First-principles data

With r2SCAN+rVV10, we obtain for Ca,Mo-codoped polar orthorhombic HfO2 (Pca2₁) with 6.25% Ca and 6.25% Mo on the cation sites (fully relaxed, one Hf28Ca2Mo2O64 SQS, lowest unconstrained polarization switching pathway found for 32 f.u.) (remark: not checked against measurements; the saddle is unconfirmed) a ferroelectric switching barrier of 28.0 meV per formula unit. With DFT (PBEsol), we obtain for Ti-doped polar orthorhombic Hf0.5Zr0.5O2 (Pca2₁) with Ti on 3.12% of cation sites (zero stress, one Zr16Hf15TiO64 SQS supercell, coherent switching, oxygen moving across the cation planes, Pbcm pathway) (remark: not checked against measurements) a ferroelectric switching barrier of 144.1 meV per formula unit, a relative energy of the reversed state (initial state = 0, dopants not redistributed) of 0.0 meV per formula unit and a half the switched polarization along c of 67.3 μC/cm2. Calculations on polar orthorhombic (Pca21) Hf0.5Zr0.5O2 with Si on 6.25% of the cation sites ((111) film at -1% biaxial strain, one quasi-random Hf15Zr15Si2O64 cell, uniform polarization reversal with oxygen crossing the cation planes, through Pbcm) with DFT (PBEsol) (remark: not checked against measurements) yield a ferroelectric switching barrier of 167.9 meV per formula unit, a relative energy of the reversed state (initial state = 0, dopants not redistributed) of -3.1 meV per formula unit and a half the switched polarization along c of 79.0 μC/cm2. With DFT (LDA), we obtain for Ce-doped polar orthorhombic ZrO2 (Pca2₁) with Ce on 6.25% of cation sites ((001) film, 0% biaxial strain, Zr30Ce2O64 SQS cell, homogeneous polarization switching with polar and spacer layers interchanged) (remark: not checked against measurements) a ferroelectric switching barrier of 29.1 meV per formula unit, a relative energy of the reversed state (initial state = 0, dopants not redistributed) of 0.0 meV per formula unit and a half the switched polarization along c of 53.0 μC/cm2. Calculations on Hf0.5Zr0.5O2 (polar orthorhombic Pca2₁) doped with Ga on 12.5% of the cation sublattice and charge-balanced by vacancies on 3.12% of O sites (zero stress, one Hf14Zr14Ga4O62 SQS supercell, coherent switching, oxygen moving across the cation planes, Pbcm pathway) with DFT (r2SCAN) (remark: not checked against measurements; includes an atom's hop to another site) yield a ferroelectric switching barrier of 152.9 meV per formula unit, a relative energy of the reversed state (initial state = 0, dopants not redistributed) of 17.0 meV per formula unit and a half the switched polarization along c of 77.3 μC/cm2. With r2SCAN+rVV10, we obtain for wurtzite GaN with Lu on 16.7% of the cation sites ((0001) film at 0% biaxial strain, one quasi-random Ga40Lu8N48 cell, uniform polarization reversal through the layered hexagonal structure) (remark: not checked against measurements) a ferroelectric switching barrier of 455.3 meV per formula unit, a relative energy of the reversed state (initial state = 0, dopants not redistributed) of 1.6 meV per formula unit and a half the switched polarization along c of 123.2 μC/cm2. With DFT (PBEsol), we obtain for Hf0.5Zr0.5O2 (polar orthorhombic Pca2₁) doped with Ca on 3.12% of the cation sublattice and charge-balanced by vacancies on 1.56% of O sites ((111) thin film, in-plane biaxial strain 0%, one Zr16Hf15CaO63 quasirandom supercell, homogeneous ferroelectric switching with the path passing through the tetragonal polymorph) (remark: not checked against measurements) a ferroelectric switching barrier of 47.2 meV per formula unit, a relative energy of the reversed state (initial state = 0, dopants not redistributed) of 15.8 meV per formula unit and a half the switched polarization along c of 49.6 μC/cm2. Calculations on Ce-doped polar orthorhombic HfO2 (Pca2₁) with Ce on 6.25% of cation sites (uniform cation-plane-crossing switching path through Pbcm (oxygen crosses), (001) film, ε_biax = -2%, one quasirandom Hf30Ce2O64 cell) with DFT (r2SCAN) (remark: not checked against measurements) yield a ferroelectric switching barrier of 151.8 meV per formula unit, a relative energy of the reversed state (initial state = 0, dopants not redistributed) of -0.1 meV per formula unit and a half the switched polarization along c of 69.4 μC/cm2. With DFT (LDA), we obtain for Sc-doped wurtzite GaN with Sc on 8.33% of cation sites ((0001) film, εxx = εyy = +3%, single SQS cell (Ga44Sc4N48), lowest unconstrained switching pathway found, 48 f.u. switched) (remark: not checked against measurements) a ferroelectric switching barrier of 94.6 meV per formula unit. Calculations on ZrO2 (polar orthorhombic Pca2₁) doped with Mg on 3.12% of the cation sublattice and charge-balanced by vacancies on 1.56% of O sites ((111) thin film, in-plane biaxial strain 0%, one Zr31MgO63 quasirandom supercell, homogeneous ferroelectric switching with the path passing through the tetragonal polymorph) with DFT (LDA) (remark: not checked against measurements) yield a ferroelectric switching barrier of 26.5 meV per formula unit, a relative energy of the reversed state (initial state = 0, dopants not redistributed) of 7.4 meV per formula unit and a half the switched polarization along c of 51.5 μC/cm2. With DFT (LDA), we obtain for orthorhombic Pca2_1 ZrO2 with Y and Ge on 6.25% and 3.12% of the cation sites and compensating V_O on 1.56% of the O sites (fully relaxed, one Zr29Y2GeO63 SQS, lowest unconstrained polarization switching pathway found for 32 f.u.) (remark: not checked against measurements) a ferroelectric switching barrier of 27.4 meV per formula unit. Calculations on Gd-doped wurtzite AlN with Gd on 16.7% of cation sites (fully relaxed, one Al40Gd8N48 SQS, lowest unconstrained polarization switching pathway found for 48 f.u.) with DFT (r2SCAN) (remark: not checked against measurements) yield a ferroelectric switching barrier of 61.0 meV per formula unit. With DFT (PBEsol), we obtain for GaN (wurtzite) (film orientation (0001), biaxial strain +3%, switching path: uniform, via layered hexagonal) (remark: not checked against measurements) a ferroelectric switching barrier of 421.0 meV per formula unit. With DFT (r2SCAN), we obtain for Hf0.5Zr0.5O2 (polar orthorhombic Pca2₁) doped with Be on 3.12% of the cation sublattice and charge-balanced by vacancies on 1.56% of O sites (zero stress, one Zr16Hf15BeO63 SQS supercell, coherent switching, oxygen moving across the cation planes, Pbcm pathway) (remark: not checked against measurements) a ferroelectric switching barrier of 155.0 meV per formula unit, a relative energy of the reversed state (initial state = 0, dopants not redistributed) of 1.0 meV per formula unit and a half the switched polarization along c of 72.4 μC/cm2. With HSE06 on r2SCAN+rVV10 geometries, we obtain for polar orthorhombic HfO2 containing Si on 12.5% of the cation sites in a planar arrangement, adjacent cation planes normal to the a axis being filled in turn (Hf28Si4O64 cell at zero stress, most favorable ferroelectric switching path found without constraints in 32 formula units) (remark: not checked against measurements; the saddle is unconfirmed) a ferroelectric switching barrier of 14.1 meV per formula unit. With DFT (LDA), we obtain for ZrO2 (polar orthorhombic Pca2₁) doped with Ca on 3.12% of the cation sublattice and charge-balanced by vacancies on 1.56% of O sites ((001) film, -3% biaxial strain, Zr31CaO63 SQS cell, homogeneous polarization switching with polar and spacer layers interchanged) (remark: not checked against measurements) a ferroelectric switching barrier of 41.4 meV per formula unit, a relative energy of the reversed state (initial state = 0, dopants not redistributed) of 27.2 meV per formula unit and a half the switched polarization along c of 58.4 μC/cm2. Calculations on orthorhombic Pca2_1 ZrO2 with Al and Y on 3.12% and 3.12% of the cation sites and compensating V_O on 1.56% of the O sites (unstressed, a single quasi-random Zr30AlYO63 supercell, uniform P reversal in which polar and spacer layers trade places) with HSE06 on r2SCAN+rVV10 geometries (remark: not checked against measurements) yield a ferroelectric switching barrier of 24.8 meV per formula unit. Calculations on HfO2 (polar orthorhombic Pca2₁) doped with Ca on 3.12% of the cation sublattice and charge-balanced by vacancies on 1.56% of O sites ((001) thin film, in-plane biaxial strain +1%, one Hf31CaO63 quasirandom supercell, homogeneous ferroelectric switching with the path passing through the tetragonal polymorph) with HSE06 on r2SCAN+rVV10 geometries (remark: not checked against measurements; the tetragonal structure is no minimum here, so the path may pass by others) yield a ferroelectric switching barrier of 66.9 meV per formula unit. Calculations on HfO2 (Pca2₁) ((011) film, biaxial strain ε = +2%, lowest-lying unconstrained +P to −P path found, 32 f.u.) with r2SCAN+rVV10 (remark: not checked against measurements) yield a ferroelectric switching barrier of 27.0 meV per formula unit. With r2SCAN+rVV10, we obtain for HfO2 (polar orthorhombic Pca2₁) doped with Yb on 6.25% of the cation sublattice and charge-balanced by vacancies on 1.56% of O sites (unstressed, a single quasi-random Hf30Yb2O63 supercell, uniform P reversal in which polar and spacer layers trade places) (remark: not checked against measurements; another path to the same state is lower) a ferroelectric switching barrier of 99.4 meV per formula unit. Calculations on Ge-doped polar orthorhombic Hf0.5Zr0.5O2 (Pca2₁) with Ge on 6.25% of cation sites (fully relaxed, one Hf15Zr15Ge2O64 SQS, lowest unconstrained polarization switching pathway found for 32 f.u.) with r2SCAN+rVV10 (remark: not checked against measurements; the saddle is unconfirmed) yield a ferroelectric switching barrier of 15.5 meV per formula unit. With r2SCAN+rVV10, we obtain for HfO2 (polar orthorhombic Pca2₁) doped with Mg on 3.12% of the cation sublattice and charge-balanced by vacancies on 1.56% of O sites ((111) film, εxx = εyy = -1%, single SQS cell (Hf31MgO63), lowest unconstrained switching pathway found, 32 f.u. switched) (remark: not checked against measurements) a ferroelectric switching barrier of 38.4 meV per formula unit. Calculations on wurtzite GaN with Sc on 25% of the cation sites ((0001) film at +1% biaxial strain, one quasi-random Ga36Sc12N48 cell, uniform polarization reversal through the layered hexagonal structure) with r2SCAN+rVV10 (remark: not checked against measurements) yield a ferroelectric switching barrier of 331.1 meV per formula unit and a relative energy of the reversed state (initial state = 0, dopants not redistributed) of 2.4 meV per formula unit. Calculations on Sc,F-codoped polar orthorhombic ZrO2 (Pca2₁) with Sc on 6.25% of cation sites and F on 3.12% of anion sites (unstressed, one Zr30Sc2O62F2 SQS, uniform polarization inversion, polar → tetragonal → reversed polar) with DFT (LDA) (remark: not checked against measurements) yield a ferroelectric switching barrier of 41.3 meV per formula unit, a relative energy of the reversed state (initial state = 0, dopants not redistributed) of 6.6 meV per formula unit and a half the switched polarization along c of 53.4 μC/cm2. With DFT (LDA), we obtain for Ca-doped wurtzite ZnO with Ca on 25% of cation sites (fully relaxed, one Zn36Ca12O48 SQS, lowest unconstrained polarization switching pathway found for 48 f.u.) (remark: not checked against measurements) a ferroelectric switching barrier of 45.9 meV per formula unit. Calculations on Hf0.5Zr0.5O2 (polar orthorhombic Pca2₁) doped with Gd on 6.25% of the cation sublattice and charge-balanced by vacancies on 1.56% of O sites ((111) thin film, in-plane biaxial strain 0%, one Hf15Zr15Gd2O63 quasirandom supercell, homogeneous ferroelectric switching with the path passing through the tetragonal polymorph) with HSE06 on r2SCAN+rVV10 geometries (remark: not checked against measurements) yield a ferroelectric switching barrier of 50.1 meV per formula unit. With HSE06 on r2SCAN+rVV10 geometries, we obtain for wurtzite AlN with 16.7% Zn and 16.7% Hf on the cation sublattice (fully relaxed, one Al32Zn8Hf8N48 SQS, lowest unconstrained polarization switching pathway found for 48 f.u.) (remark: not checked against measurements) a ferroelectric switching barrier of 67.6 meV per formula unit. With DFT (r2SCAN), we obtain for wurtzite AlN doped with Si (6.25% of cation sites), charge-compensated by cation vacancies (2.08% of cation sites) (fully relaxed, one Al44Si3N48 SQS, lowest unconstrained polarization switching pathway found for 48 f.u.) (remark: not checked against measurements) a ferroelectric switching barrier of 66.6 meV per formula unit. Calculations on Sc-doped wurtzite AlN with Sc on 16.7% of cation sites ((0001) film, εxx = εyy = -1%, single SQS cell (Al40Sc8N48), lowest unconstrained switching pathway found, 48 f.u. switched) with DFT (r2SCAN) (remark: not checked against measurements) yield a ferroelectric switching barrier of 78.9 meV per formula unit. With DFT (PBEsol), we obtain for wurtzite Al0.67Sc0.33N with Y on 8.33% of the cation sites ((0001) film at +3% biaxial strain, one quasi-random Al28Sc16Y4N48 cell, uniform polarization reversal through the layered hexagonal structure) (remark: not checked against measurements) a ferroelectric switching barrier of 45.9 meV per formula unit and a relative energy of the reversed state (initial state = 0, dopants not redistributed) of 3.4 meV per formula unit. Calculations on Ti-doped polar orthorhombic Hf0.5Zr0.5O2 (Pca2₁) with Ti on 6.25% of cation sites (uniform cation-plane-crossing switching path through Pbcm (oxygen crosses), (111) film, ε_biax = +1%, one quasirandom Hf15Zr15Ti2O64 cell) with HSE06 on r2SCAN+rVV10 geometries (remark: not checked against measurements) yield a ferroelectric switching barrier of 178.3 meV per formula unit. With DFT (LDA), we obtain for La-doped wurtzite Al0.67Sc0.33N with La on 8.33% of cation sites ((0001) film, εxx = εyy = -1%, single SQS cell (Al28Sc16La4N48), lowest unconstrained switching pathway found, 48 f.u. switched) (remark: not checked against measurements) a ferroelectric switching barrier of 62.9 meV per formula unit.